Simulation summary

[DFT (r2SCAN)] Cu2FeGa [No. 123]: main component Vzz of the EFG tensor at Cu = -3.17 ×10²¹ V/m², Cu quadrupolar asymmetry parameter ηQ = 0.84, size of the Cu NMR quadrupolar coupling CQ = 16.9 MHz, highest Cu NQR frequency = 9.37 MHz, main component Vzz of the EFG tensor at Fe = 0.39 ×10²¹ V/m², Fe quadrupolar asymmetry parameter ηQ = 0.00
[DFT (r2SCAN)] MgZrZn6 [No. 38]: main component Vzz of the EFG tensor at Mg = 1.11 ×10²¹ V/m², Mg quadrupolar asymmetry parameter ηQ = 0.23, size of the Mg NMR quadrupolar coupling CQ = 5.36 MHz, highest Mg NQR frequency = 1.59 MHz, main component Vzz of the EFG tensor at Zr = 2.63 ×10²¹ V/m², Zr quadrupolar asymmetry parameter ηQ = 0.56
[DFT (r2SCAN)] Gd3GaO6 [No. 36]: main component Vzz of the EFG tensor at Ga = -4.36 ×10²¹ V/m², Ga quadrupolar asymmetry parameter ηQ = 0.39, size of the Ga NMR quadrupolar coupling CQ = 18.0 MHz, highest Ga NQR frequency = 9.23 MHz
[r2SCAN+rVV10] Na3Li3MgI8 [R-3m]: main component Vzz of the EFG tensor at Na = -0.133 ×10²¹ V/m², Na quadrupolar asymmetry parameter ηQ = 0.03, size of the Na NMR quadrupolar coupling CQ = 0.334 MHz, highest Na NQR frequency = 0.167 MHz, main component Vzz of the EFG tensor at Li = 0.00 ×10²¹ V/m², main component Vzz of the EFG tensor at Mg = 0.08 ×10²¹ V/m²
[DFT (r2SCAN)] TiPt9Zn2 [No. 123]: main component Vzz of the EFG tensor at Ti = -0.31 ×10²¹ V/m², Ti quadrupolar asymmetry parameter ηQ = 0.00, size of the Ti NMR quadrupolar coupling CQ = 1.86 MHz, highest Ti NQR frequency = 0.398 MHz, main component Vzz of the EFG tensor at Zn = 0.40 ×10²¹ V/m², Zn quadrupolar asymmetry parameter ηQ = 0.00
[r2SCAN+U] AlCrIrO6 [No. 102]: main component Vzz of the EFG tensor at Al = 1.01 ×10²¹ V/m², Al quadrupolar asymmetry parameter ηQ = 0.22, size of the Al NMR quadrupolar coupling CQ = 3.57 MHz, highest Al NQR frequency = 1.06 MHz, main component Vzz of the EFG tensor at Cr = -2.76 ×10²¹ V/m², Cr quadrupolar asymmetry parameter ηQ = 0.72
[DFT (r2SCAN)] Ba2PtAg [No. 38]: main component Vzz of the EFG tensor at Ag = 8.05 ×10²¹ V/m², Ag quadrupolar asymmetry parameter ηQ = 0.50
[DFT (r2SCAN)] Zr3TcHg2 [No. 123]: main component Vzz of the EFG tensor at Tc = 5.95 ×10²¹ V/m², Tc quadrupolar asymmetry parameter ηQ = 0.05, size of the Tc NMR quadrupolar coupling CQ = 18.6 MHz, highest Tc NQR frequency = 3.09 MHz
[r2SCAN+rVV10] In2(C2O4)3·6H2O [P21/c]: main component Vzz of the EFG tensor at In = 2.23 ×10²¹ V/m², In quadrupolar asymmetry parameter ηQ = 0.38, size of the In NMR quadrupolar coupling CQ = 41.7 MHz, highest In NQR frequency = 6.87 MHz
[DFT (r2SCAN)] Ni2Ru2Rh [C2/m]: main component Vzz of the EFG tensor at Rh = -1.57 ×10²¹ V/m², Rh quadrupolar asymmetry parameter ηQ = 0.70
[r2SCAN+rVV10] K2CmCl5 [No. 62]: main component Vzz of the EFG tensor at K = -0.87 ×10²¹ V/m², K quadrupolar asymmetry parameter ηQ = 0.98, size of the K NMR quadrupolar coupling CQ = 1.26 MHz, highest K NQR frequency = 0.725 MHz
[r2SCAN+rVV10] Na2Pb2InBr7 [No. 44]: main component Vzz of the EFG tensor at Na = -0.059 ×10²¹ V/m², Na quadrupolar asymmetry parameter ηQ = 0.56, size of the Na NMR quadrupolar coupling CQ = 0.148 MHz, highest Na NQR frequency = 0.078 MHz, main component Vzz of the EFG tensor at Pb = -4.67 ×10²¹ V/m², Pb quadrupolar asymmetry parameter ηQ = 0.92